According to r²SCAN linear response, La3Cu2O7 (Cmcm, no. 63) has a magnon band width W_mag (linear-response method) of 503 meV, a linear-response Curie–Weiss temperature Θ_CW of -197 K, a spin-wave velocity (linear response) of 146.7 km/s and a mean-field T_N from linear-response exchange constants of 742 K.
At the r²SCAN linear response level, Y2Cu2O5 (Pbam, no. 55) shows a magnon band width W_mag (linear-response method) of 339 meV, a linear-response Curie–Weiss temperature Θ_CW of -211 K, a spin-wave velocity (linear response) of 98.9 km/s and a mean-field T_N from linear-response exchange constants of 365 K.
At the r²SCAN linear response level, SmCrS3 (Pnma, no. 62) shows a magnon band width W_mag (linear-response method) of 66 meV, a linear-response Curie–Weiss temperature Θ_CW of -48 K, a spin-wave velocity (linear response) of 13.4 km/s and a mean-field T_N from linear-response exchange constants of 261 K.
At the r²SCAN linear response level, Ca4Nd4Cu3Al2O16 (I4/mmm, no. 139) shows a magnon band width W_mag (linear-response method) of 644 meV, a linear-response Curie–Weiss temperature Θ_CW of -308 K, a spin-wave velocity (linear response) of 192.0 km/s and a mean-field T_N from linear-response exchange constants of 481 K.
According to r²SCAN linear response, CoRh2Se4 (Fd-3m, no. 227) has a magnon band width W_mag (linear-response method) of 75 meV, a linear-response Curie–Weiss temperature Θ_CW of -281 K, a spin-wave velocity (linear response) of 37.1 km/s and a mean-field T_N from linear-response exchange constants of 365 K.
At the r²SCAN+U linear response level, SrCa2CuFe2O7 (P4/mmm, no. 123) (transition: Néel) (remark: above the gap, and may be far too high) shows a magnon band width W_mag (linear-response method) of 589 meV.